Compound & Case & Functional & Remark & Result \\
\hline
amorphous Y2Si2O7 & reaction Si-O + H2O → Si-OH + H-O of one molecule with one Si-O bond, at one 1.57 Å bond picked for a low transition state, with the attacked Si bonded to 4 O, and the leaving O to 1 Si and 1 Y at an angle of 139° to the bond & PBE0-D3(BJ) on r2SCAN+rVV10 geometries & a learned potential made the glass; the attacked bond doesn't fully break & calculated gap of the cell at Γ (in the product) 6.69 eV \\
Si₂₂C₂₂O₃₃H₆₆ model of organosilicate glass (SiCOH) with a methyl-to-silicon ratio of 1 & reaction Si-O + HCl → Si-Cl + H-O of one molecule with one Si-O bond, at one 1.61 Å bond picked as typical, with the attacked Si bonded to 3 O and 1 C, and the leaving O to 2 Si at an angle of 149° to the bond & PBE0-D3(BJ) on r2SCAN+rVV10 geometries & the glass is a bond-switching model & calculated gap of the cell at Γ (before the molecule comes) 7.60 eV; calculated gap of the cell at Γ (with the molecule beside it, before it reacts) 7.74 eV; calculated gap of the cell at Γ (at the transition state) 7.56 eV; calculated gap of the cell at Γ (in the product) 7.54 eV \\
CH₂-bridged OSG (SiCOH) with CH₂ at 25% of the bridging sites (modeled as Si₃₂C₁₆O₄₈H₃₂) & reaction Si-C + HCl → Si-Cl + H-C of one molecule with one Si-C bond, at one 1.86 Å bond picked as typical, with the attacked Si bonded to 2 O and 2 C, and the leaving C to 2 H and 2 Si at angles of 107°, 110° and 115° to the bond & r2SCAN+rVV10 & the glass is a bond-switching model & calculated gap of the cell at Γ (before the molecule comes) 5.43 eV; calculated gap of the cell at Γ (with the molecule beside it, before it reacts) 5.46 eV; calculated gap of the cell at Γ (at the transition state) 4.49 eV; calculated gap of the cell at Γ (in the product) 5.47 eV \\
La₂Si₂O₇ (amorphous) & reaction La-O + HF → La-F + H-O of one molecule with one La-O bond, at one 2.51 Å bond picked as typical, with the attacked La bonded to 7 O, and the leaving O to 1 Si and 2 La at angles of 97° and 136° to the bond & PBE0-D3(BJ) on r2SCAN+rVV10 geometries & a learned potential made the glass; the molecule falls apart with no barrier & calculated gap of the cell at Γ (in the product) 7.02 eV \\
phosphosilicate glass with one P to eight Si (modelled as Si32P4O74) & reaction P-O + H2 → P-H + H-O of one molecule with one P-O bond, at one 1.55 Å bond picked as typical, with the attacked P bonded to 4 O, and the leaving O to 1 P and 1 Si at an angle of 145° to the bond & PBE0-D3(BJ) on r2SCAN+rVV10 geometries & the glass is a bond-switching model & calculated gap of the cell at Γ (before the molecule comes) 7.79 eV; calculated gap of the cell at Γ (with the molecule beside it, before it reacts) 7.69 eV; calculated gap of the cell at Γ (in the product) 7.91 eV \\
BPSG (Si₂₈B₆P₄O₇₅ model, Si:B:P = 14:3:2) & reaction P=O + H2O → P(OH)-OH of one molecule with one P=O bond, at one 1.45 Å bond picked as typical, with the attacked P bonded to O at 1.45, O at 1.56, O at 1.57 and O at 1.61 Å, and the double bond's O to 1 P & PBE0-D3(BJ) on r2SCAN+rVV10 geometries & the glass is a bond-switching model & calculated gap of the cell at Γ (before the molecule comes) 7.78 eV; calculated gap of the cell at Γ (with the molecule beside it, before it reacts) 7.52 eV; calculated gap of the cell at Γ (at the transition state) 7.42 eV; calculated gap of the cell at Γ (in the product) 7.68 eV \\
ZrSiO₄ (amorphous) & reaction Si-O + H2O → Si-OH + H-O of one molecule with one Si-O bond, at one 1.64 Å bond picked as typical, with the attacked Si bonded to 4 O, and the leaving O to 1 Si and 2 Zr at angles of 113° and 132° to the bond & PBE0-D3(BJ) on r2SCAN+rVV10 geometries & a learned potential made the glass; the highest of 3 saddles; the H passes by way of another atom; a higher saddle may lie on the way & calculated gap of the cell at Γ (at the transition state) 6.31 eV \\
amorphous silicon oxyfluoride (SiOF) whose F atomic fraction is 7% (represented by Si₃₆F₈O₆₈) & reaction Si-O + HCl → Si-Cl + H-O of one molecule with one Si-O bond, at one 1.6 Å bond picked as typical, with the attacked Si bonded to 3 O and 1 F, and the leaving O to 2 Si at an angle of 136° to the bond & PBE0-D3(BJ) on r2SCAN+rVV10 geometries & the glass is a bond-switching model & calculated gap of the cell at Γ (before the molecule comes) 8.45 eV; calculated gap of the cell at Γ (with the molecule beside it, before it reacts) 8.20 eV; calculated gap of the cell at Γ (in the product) 8.09 eV \\
amorphous HfSiO4 & reaction Si-O + H2 → Si-H + H-O of one molecule with one Si-O bond, at one 1.59 Å bond picked for a low transition state, with the attacked Si bonded to 4 O, and the leaving O to 1 Si and 1 Hf at an angle of 103° to the bond & PBE0-D3(BJ) on r2SCAN+rVV10 geometries & a learned potential made the glass; the attacked bond doesn't fully break & calculated gap of the cell at Γ (at the transition state) 6.29 eV; calculated gap of the cell at Γ (in the product) 6.54 eV \\
ZrO₂ (amorphous) & reaction Zr-O + H2O → Zr-OH + H-O of one molecule with one Zr-O bond, at one 2.05 Å bond picked as typical, with the attacked Zr bonded to 7 O, and the leaving O to 3 Zr at angles of 98° and 140° to the bond & PBE0-D3(BJ) on r2SCAN+rVV10 geometries & a learned potential made the glass & calculated gap of the cell at Γ (before the molecule comes) 5.95 eV; calculated gap of the cell at Γ (with the molecule beside it, before it reacts) 5.91 eV \\
a-SiCN:H with 39 at.% H (modeled as Si₃₆N₂₂C₂₈H₅₄) & reaction Si-N + HCl → Si-Cl + H-N of one molecule with one Si-N bond, at one 1.77 Å bond picked as typical, with the attacked Si bonded to 3 N and 1 C, and the leaving N to 3 Si at angles of 118° and 122° to the bond & PBE0-D3(BJ) on r2SCAN+rVV10 geometries & the glass is a bond-switching model; the molecule is no longer intact at the start & calculated gap of the cell at Γ (with the molecule beside it, before it reacts) 5.62 eV \\
TiO₂ (amorphous) & reaction Ti-O + H2O → Ti-OH + H-O of one molecule with one Ti-O bond, at one 1.82 Å bond picked for a low product, with the attacked Ti bonded to 5 O, and the leaving O to 2 Ti at an angle of 146° to the bond & PBE0-D3(BJ) on r2SCAN+rVV10 geometries & a learned potential made the glass; the attacked bond doesn't fully break & calculated gap of the cell at Γ (at the transition state) 4.94 eV; calculated gap of the cell at Γ (in the product) 4.91 eV \\